| Formula | Symmetry | Theory | Remark | Computed band gap Eg [eV] | measured |
|---|---|---|---|---|---|
| NiIr2 | Pnma, no. 62 | hybrid DFT (HSE06) | - | 0.00 | - |
| NaGeTaO5 | C2/c, no. 15 | HSE06+D3 | - | 5.25 | - |
| Pb3Bi2Te6 | Fddd | hybrid DFT (HSE06) | without spin-orbit coupling | 0.70 | - |
| cubic La2O3 | - | hybrid DFT (HSE06) | - | 4.92 | La2O3 (C-form, Ia-3): optical gap 5.6 eV (film, onset of strong absorption, UV absorption edge) |
| In11S16 | C2/m, no. 12 | DFT (PBEsol) | - | 0.00 | - |
| Ba3SrO4 | R3m, no. 160 | hybrid DFT (HSE06) | - | 3.54 | - |
| Sc2PdSi3 | P63/mmc | DFT (r2SCAN) | - | 0.00 | - |
| cubic Gd2Ge2O7 | - | hybrid DFT (HSE06) | - | 4.70 | - |
| BaSrAlTaO6 | F-43m, no. 216 | hybrid DFT (HSE06) | - | 5.25 | - |
| SbAsTe3 | P21/m | hybrid DFT (HSE06) | without spin-orbit coupling | 0.20 | - |
| Cu3O4 | Cmmm | r2SCAN+U | - | 0.00 | - |
| NaSr3Bi3WO12 | P1 | DFT (r2SCAN) | - | 0.83 | - |